DFT results

Cu4In3Sn3BiSb (Pm) by PBEsol -> cell volume per atom 21.9 A^3/atom
HfZrCN (P4mm, no. 99), neutral N-on-C antisite defect (next to 4 Hf and 2 Zr), 48-atom cell, chemical potentials of the pure elements by PBEsol -> formation energy E_f -1.95 eV
ZrPd12Bi3 (P4/mmm), neutral Pd vacancy (site 3 of 5), 32-atom cell by HISS (remark: doubtful: the average over energy may be far from the value at the Fermi level itself, and can even change the other way) -> D(E) averaged from about 0.4 eV below to about 0.4 eV above E_F 0.394 states/eV per atom
intermetallic La₃Pd₄ (P2₁/m, no. 11), neutral La vacancy (7-fold site), 28-atom supercell, La-rich conditions by r²SCAN+rVV10 -> formation energy E_f 2.95 eV
intermetallic Ti₂Co₂In(100) (P4/mbm, no. 127), film 10.5 angstroms in thickness by HSE06 -> workfunction 3.61 eV
lanthanum platinum antimonide LaPt₅Sb (P-1, no. 2), neutral Sb-on-Pt antisite defect (site 1 of 5), 42-atom cell, chemical potentials of the pure elements by BEEF-vdW (remark: doubtful: it includes the strain energy of another functional's geometry) -> formation energy E_f 0.43 eV
hafnium titanium chromium carbide Hf₄TiCrC₄ (C2/m, no. 12) by mBEEF -> D(E) averaged from about 0.4 eV below to about 0.4 eV above E_F 0.555 states/eV per atom
ordered Cd₀.₅Zn₀.₅O (Cmc2₁, no. 36) by BEEF-vdW (remark: doubtful: it includes the strain energy of another functional's geometry) -> E_form -1.21 eV per atom
full-Heusler MnCo₂Ge, Pt dopant on a Ge site, 1 of 8 replaced by r²SCAN+rVV10 -> D(E) averaged from about 0.4 eV below to about 0.4 eV above E_F 0.450 states/eV per atom, spin polarization around the Fermi energy 28.44 %, total magnetic moment per cell 42.27 μB, largest atomic spin magnetic moment 3.314 μB
MgZn3Te4 (Amm2), Au substituting for Zn (site 2 of 2), 1 in 12 by r2SCAN -> unit cell dimension a 4.385 angstrom, lattice constant b 8.704 angstrom, lattice parameter c 12.54 angstrom, average distance from the dopant site to its 4 nearest neighbors 2.743 angstrom, relative variation of the volume per atom 0.217 %
4H-ZnS (P63mc), Ge substituting for S (site 1 of 2), 1 in 16 by LDA (remark: doubtful: the moment doesn't fit the electron count, so bands are partly filled on this k-mesh) -> total magnetic moment per cell 0.614 μB, largest atomic spin magnetic moment 0.266 μB
B20 RuGe (P2₁3, no. 198), Os dopant on a Ru site, 1 of 16 replaced by HSE06 (remark: doubtful: it includes the strain energy of another functional's geometry) -> ΔE_sub 0.81 eV
NbCo2 (Fd-3m), Ru substituting for Nb, 1 in 8 by HSE06 -> spin polarization around the Fermi energy 5.43 %, largest atomic spin magnetic moment 2.203 μB
intermetallic BaPt₂Cu₂Au (Cccm, no. 66) by HSE06 -> bulk modulus B_0 104 GPa
intermetallic Fe₃CoPt₄(110) (P4/mmm, no. 123), film 3.8 angstroms in thickness by WC -> net spin moment 1.71 μB per atom
ordered Cd₀.₅Zn₀.₅S(110) (Pmn2₁, no. 31), film 10.2 angstroms in thickness by HSE06 -> surface energy 0.36 J/m2
fergusonite LaNbO₄, P dopant on an O site (site 2 of 2), 1 of 16 replaced by HSE06 -> calculated highest occupied to lowest unoccupied eigenvalue gap 1.578 eV, total magnetic moment per cell 1 μB, largest atomic spin magnetic moment 0.411 μB
Ti4BN2 (Cmcm), C substituting for N, 1 in 12 by TM -> D(E) averaged from about 0.4 eV below to about 0.4 eV above E_F 0.480 states/eV per atom
ordered Ta₀.₅Nb₀.₅W₂Mo (P-4m2, no. 115), neutral B interstitial, 32-atom cell, chemical potentials of the pure elements by r2SCAN -> formation energy E_f 1.84 eV
K₂NaTiOF₅(100) (I4mm, no. 107), film 8.8 angstroms in thickness by PBEsol -> surface energy 0.39 J/m2
intermetallic TiCoAl₄ (Amm2, no. 38), neutral Al vacancy (site 2 of 4), 36-atom cell, chemical potentials of the pure elements by PBEsol -> formation energy E_f 1.69 eV
ordered Ga₂.₅Al₀.₅N₂As (Cm, no. 8), neutral Ga vacancy (site 5 of 5), 36-atom cell, chemical potentials of the pure elements by PBEsol -> formation energy E_f 2.73 eV
magnesium scandium iridium boride Mg₂Sc₂Ir₄B (I4/mmm, no. 139), Sn dopant on a Mg site, 1 of 8 replaced by PBEsol -> ΔE_sub 0.50 eV
Pt6Cu5As (Immm), neutral Pt-on-Cu antisite (site 1 of 3), 36-atom cell by BEEF-vdW -> D(E) averaged from about 0.4 eV below to about 0.4 eV above E_F 0.484 states/eV per atom